wurtzite GaN (P63mc), Be on Ga's site next to Ca on Ga's site, in its lowest form at each charge | hybrid DFT (HSE06) (remark: not checked against measurements) | lowest principal elastic dipole moment at charge 0 (positive sign: defect expands the lattice) -0.3 eV | second-largest principal component of the elastic dipole tensor for charge state 0 (positive if the defect expands the lattice) 3.9 eV | highest principal component of the elastic dipole tensor, P_max (charge state 0, positive for expansion of the host) 11.9 eV